| Compound | System | Method | Remark | Result |
|---|---|---|---|---|
| a-InGaZnO4 (low density, 5.24 g/cc) | O atom (neighbours Ga at 1.81 Å (which has 4 O), In at 2.06 Å (5 O), In at 2.11 Å (6 O); 2.13 Å from the defect) at an O vacancy (charge +2; the missing O was bonded to 1 In, 1 Ga and 1 Zn; nearest metals Ga at 2.4 Å, In at 2.5 Å, Zn at 2.6 Å, Ga at 2.8 Å and Zn at 3.3 Å), smeared by 1 eV, energy axis anchored to the peak position measured for ZnO | LAK with a full core hole on r2SCAN geometries | such values missed their lab check; a learned potential made the glass | oxygen K-edge XAS onset (0.25 Mb cross-section threshold) 531.95 eV; centre of gravity of the oxygen K-edge X-ray absorption spectrum over 528–548 eV 538.59 eV; E_peak (O K-edge XAS, peak 1 of 3) 534.1 eV; photon energy of O K-edge absorption peak 2 of 3 536.5 eV; oxygen K-edge NEXAFS peak position (3rd peak out of 3) 540.0 eV |
| amorphous In-Zn oxide (In:Zn = 5:1) | O atom (neighbours Zn at 1.95 Å (which has 4 O), In at 2.16 Å (5 O), In at 2.17 Å (6 O), In at 2.47 Å (5 O)), defect-free, quenched sample 5, 1 eV broadening, energy scale calibrated to ZnO's measured peak | r2SCAN with a full core hole | such values missed their lab check; a learned potential made the glass | oxygen K-edge XAS onset (0.25 Mb cross-section threshold) 531.71 eV; centre of gravity of the oxygen K-edge X-ray absorption spectrum over 528–548 eV 538.24 eV; E_peak (O K-edge XAS, peak 1 of 3) 534.1 eV; photon energy of O K-edge absorption peak 2 of 3 538.5 eV; oxygen K-edge NEXAFS peak position (3rd peak out of 3) 546.7 eV |
| amorphous phase of In-Ga-Zn-O with 1:2:1 cation stoichiometry | mean spectrum of 8 random O atoms, no defects, quench #6, broadening = 1 eV, energy calibrated to expt. ZnO peak | LAK with a full core hole on r2SCAN geometries | such values missed their lab check; a learned potential made the glass | oxygen K-edge XAS onset (0.25 Mb cross-section threshold) 531.89 eV; centre of gravity of the oxygen K-edge X-ray absorption spectrum over 528–548 eV 538.49 eV; O K-edge XAS peak position (only peak) 534.5 eV |
| Ga-Zn-O in the amorphous phase (Ga:Zn at. ratio 5:1) | O atom (neighbours Ga at 1.82 Å (which has 4 O), Ga at 1.84 Å (4 O), Zn at 1.99 Å (4 O)), no defects, quench #5, broadening = 1 eV, energy calibrated to expt. ZnO peak | r2SCAN with half a core hole | such values missed their lab check; a learned potential made the glass | oxygen K-edge XAS onset (0.25 Mb cross-section threshold) 533.02 eV; centre of gravity of the oxygen K-edge X-ray absorption spectrum over 528–548 eV 539.32 eV; E_peak (O K-edge XAS, peak 1 of 5) 537.0 eV; photon energy of O K-edge absorption peak 2 of 5 538.7 eV; oxygen K-edge NEXAFS peak position (3rd peak out of 5) 541.5 eV; position of the 4th of 5 absorption peaks at the O K edge 544.6 eV |
| amorphous phase of In-Ga-Zn-O with 1:4:1 cation stoichiometry | O atom (neighbours Ga at 1.81 Å (which has 4 O), Ga at 1.92 Å (5 O), In at 2.15 Å (6 O)), no defects, quench #6, broadening = 1 eV, energy calibrated to expt. ZnO peak | LAK with a full core hole on r2SCAN geometries | such values missed their lab check; a learned potential made the glass | oxygen K-edge XAS onset (0.25 Mb cross-section threshold) 532.18 eV; centre of gravity of the oxygen K-edge X-ray absorption spectrum over 528–548 eV 538.76 eV; E_peak (O K-edge XAS, peak 1 of 3) 534.4 eV; photon energy of O K-edge absorption peak 2 of 3 540.0 eV; oxygen K-edge NEXAFS peak position (3rd peak out of 3) 542.9 eV |
| amorphous phase of In-Ga-Zn-O with 1:1:2 cation stoichiometry | O atom (of those within 4 Å) whose 1s level changes most at an O vacancy (charge +2) | r2SCAN with half a core hole | such values missed their lab check; a learned potential made the glass; some sites aren't minima in HSE06; most sites include a lasting rearrangement of the glass | arithmetic mean of the oxygen K-edge onsets of 35 sites (defined at 0.25 Mb, 1 eV spectral broadening, energy axis calibrated with the measured ZnO peak) 531.71 eV; lowest O K-edge XAS onset energy among 35 sites (at a cross section of 0.25 Mb, broadened by 1 eV, aligned to the experimental ZnO peak) 530.66 eV; onset energy E_onset of the O K absorption edge at 0.25 Mb (largest of 35 site values, 1 eV broadening, calibrated against the measured ZnO peak) 532.69 eV; O K-edge NEXAFS onset scatter (1σ, N = 35 sites) 0.56 eV; average O K-edge NEXAFS onset energy (3 sites each bonded to 1 Ga and 2 Zn, 0.25 Mb cross-section criterion, 1 eV broadening, aligned using the experimental ZnO peak) 531.81 eV; average O K-edge NEXAFS onset energy (5 sites each bonded to 1 Ga and 3 Zn, 0.25 Mb cross-section criterion, 1 eV broadening, aligned using the experimental ZnO peak) 532.32 eV |
| amorphous phase of In-Ga-Zn-O with 2:2:1 cation stoichiometry | O atom (neighbours Zn at 1.94 Å (which has 4 O), In at 2.17 Å (5 O), In at 2.23 Å (6 O), In at 2.29 Å (6 O)), no defects, quench #1, broadening = 1 eV, energy calibrated to expt. ZnO peak | r2SCAN with a full core hole | such values missed their lab check; a learned potential made the glass | oxygen K-edge XAS onset (0.25 Mb cross-section threshold) 531.41 eV; centre of gravity of the oxygen K-edge X-ray absorption spectrum over 528–548 eV 538.33 eV; E_peak (O K-edge XAS, peak 1 of 3) 532.8 eV; photon energy of O K-edge absorption peak 2 of 3 538.2 eV; oxygen K-edge NEXAFS peak position (3rd peak out of 3) 540.2 eV |
| Ga-Zn-O in the amorphous phase (Ga:Zn at. ratio 1:5) | O atom (neighbours Ga at 1.85 Å (which has 4 O), Zn at 1.93 Å (4 O), Zn at 1.93 Å (4 O)), no defects, quench #4, broadening = 1 eV, energy calibrated to expt. ZnO peak | r2SCAN with a full core hole | such values missed their lab check; a learned potential made the glass | oxygen K-edge XAS onset (0.25 Mb cross-section threshold) 532.07 eV; centre of gravity of the oxygen K-edge X-ray absorption spectrum over 528–548 eV 538.58 eV; E_peak (O K-edge XAS, peak 1 of 2) 535.1 eV; photon energy of O K-edge absorption peak 2 of 2 537.7 eV |
| In-Ga-O in the amorphous phase (In:Ga at. ratio 1:2) | O atom (neighbours Ga at 1.82 Å (which has 3 O), Ga at 1.89 Å (5 O), In at 2.10 Å (6 O); 2.7 Å from the defect) at an O vacancy (charge 0; the missing O was bonded to 3 Ga; nearest metals Ga at 1.4 Å, Ga at 1.6 Å, Ga at 2.3 Å, In at 3.2 Å and In at 3.7 Å), smeared by 1 eV, energy axis anchored to the peak position measured for ZnO | LAK with a full core hole on r2SCAN geometries | such values missed their lab check; a learned potential made the glass; includes a lasting rearrangement of the glass | oxygen K-edge XAS onset (0.25 Mb cross-section threshold) 532.21 eV; centre of gravity of the oxygen K-edge X-ray absorption spectrum over 528–548 eV 539.04 eV; E_peak (O K-edge XAS, peak 1 of 4) 533.9 eV; photon energy of O K-edge absorption peak 2 of 4 537.1 eV; oxygen K-edge NEXAFS peak position (3rd peak out of 4) 539.0 eV; position of the 4th of 4 absorption peaks at the O K edge 543.2 eV |
| amorphous phase of In-Ga-Zn-O with 5:1:3 cation stoichiometry | O atom (neighbours Zn at 1.90 Å (which has 4 O), Zn at 1.94 Å (4 O), Zn at 1.95 Å (4 O), In at 2.64 Å (6 O)), no defects, quench #6, broadening = 1 eV, energy calibrated to expt. ZnO peak | LAK with a full core hole on r2SCAN geometries | such values missed their lab check; a learned potential made the glass | oxygen K-edge XAS onset (0.25 Mb cross-section threshold) 531.75 eV; centre of gravity of the oxygen K-edge X-ray absorption spectrum over 528–548 eV 538.42 eV; E_peak (O K-edge XAS, peak 1 of 4) 533.5 eV; photon energy of O K-edge absorption peak 2 of 4 536.6 eV; oxygen K-edge NEXAFS peak position (3rd peak out of 4) 541.4 eV; position of the 4th of 4 absorption peaks at the O K edge 545.7 eV |
| Ga-Zn-O in the amorphous phase (Ga:Zn at. ratio 2:1) | O atom (neighbours Ga at 1.85 Å (which has 4 O), Ga at 1.87 Å (4 O), Ga at 2.20 Å (5 O), Zn at 2.28 Å (6 O)), no defects, quench #1, broadening = 1 eV, energy calibrated to expt. ZnO peak | LAK with a full core hole on r2SCAN geometries | such values missed their lab check; a learned potential made the glass | oxygen K-edge XAS onset (0.25 Mb cross-section threshold) 532.61 eV; centre of gravity of the oxygen K-edge X-ray absorption spectrum over 528–548 eV 538.63 eV; O K-edge XAS peak position (only peak) 534.8 eV |
| amorphous phase of In-Ga-Zn-O with 2:1:1 cation stoichiometry | O atom (neighbours In at 2.04 Å (which has 6 O), Zn at 2.09 Å (5 O), In at 2.23 Å (6 O), In at 2.26 Å (7 O)), no defects, quench #8, broadening = 1 eV, energy calibrated to expt. ZnO peak | r2SCAN with a full core hole | such values missed their lab check; a learned potential made the glass | oxygen K-edge XAS onset (0.25 Mb cross-section threshold) 531.37 eV; centre of gravity of the oxygen K-edge X-ray absorption spectrum over 528–548 eV 538.56 eV; E_peak (O K-edge XAS, peak 1 of 5) 532.9 eV; photon energy of O K-edge absorption peak 2 of 5 534.9 eV; oxygen K-edge NEXAFS peak position (3rd peak out of 5) 537.3 eV; position of the 4th of 5 absorption peaks at the O K edge 540.7 eV |
| amorphous phase of In-Ga-Zn-O with 10:1:1 cation stoichiometry | O atom (neighbours In at 2.07 Å (which has 5 O), In at 2.12 Å (6 O), In at 2.14 Å (6 O)), no defects, quench #7, broadening = 1 eV, energy calibrated to expt. ZnO peak | r2SCAN with a full core hole | such values missed their lab check; a learned potential made the glass | oxygen K-edge XAS onset (0.25 Mb cross-section threshold) 531.19 eV; centre of gravity of the oxygen K-edge X-ray absorption spectrum over 528–548 eV 538.29 eV; E_peak (O K-edge XAS, peak 1 of 5) 533.8 eV; photon energy of O K-edge absorption peak 2 of 5 536.0 eV; oxygen K-edge NEXAFS peak position (3rd peak out of 5) 538.2 eV; position of the 4th of 5 absorption peaks at the O K edge 541.1 eV |
| amorphous In-Ga oxide (In:Ga = 1:1) | O atom (neighbours In at 2.04 Å (which has 5 O), In at 2.05 Å (6 O), In at 2.16 Å (5 O)), defect-free, quenched sample 6, 1 eV broadening, energy scale calibrated to ZnO's measured peak | r2SCAN with a full core hole | such values missed their lab check; a learned potential made the glass | oxygen K-edge XAS onset (0.25 Mb cross-section threshold) 531.36 eV; centre of gravity of the oxygen K-edge X-ray absorption spectrum over 528–548 eV 538.65 eV; E_peak (O K-edge XAS, peak 1 of 5) 532.9 eV; photon energy of O K-edge absorption peak 2 of 5 535.1 eV; oxygen K-edge NEXAFS peak position (3rd peak out of 5) 537.0 eV; position of the 4th of 5 absorption peaks at the O K edge 540.4 eV |
| Ga-Zn-O in the amorphous phase (Ga:Zn at. ratio 1:1) | O atom (neighbours Ga at 1.83 Å (which has 4 O), Zn at 1.88 Å (3 O), Zn at 1.95 Å (4 O)), no defects, quench #3, broadening = 1 eV, energy calibrated to expt. ZnO peak | LAK with a full core hole on r2SCAN geometries | such values missed their lab check; a learned potential made the glass | oxygen K-edge XAS onset (0.25 Mb cross-section threshold) 532.10 eV; centre of gravity of the oxygen K-edge X-ray absorption spectrum over 528–548 eV 538.65 eV; E_peak (O K-edge XAS, peak 1 of 3) 533.6 eV; photon energy of O K-edge absorption peak 2 of 3 535.5 eV; oxygen K-edge NEXAFS peak position (3rd peak out of 3) 543.6 eV |
| amorphous In-Ga-Zn oxide (In:Ga:Zn = 1:3:6) | O atom (neighbours Zn at 1.92 Å (which has 4 O), Zn at 1.97 Å (4 O), Ga at 2.03 Å (5 O), In at 2.23 Å (6 O)), defect-free, quenched sample 5, 1 eV broadening, energy scale calibrated to ZnO's measured peak | LAK with a full core hole on r2SCAN geometries | such values missed their lab check; a learned potential made the glass | oxygen K-edge XAS onset (0.25 Mb cross-section threshold) 532.25 eV; centre of gravity of the oxygen K-edge X-ray absorption spectrum over 528–548 eV 538.59 eV; E_peak (O K-edge XAS, peak 1 of 3) 534.4 eV; photon energy of O K-edge absorption peak 2 of 3 538.0 eV; oxygen K-edge NEXAFS peak position (3rd peak out of 3) 542.7 eV |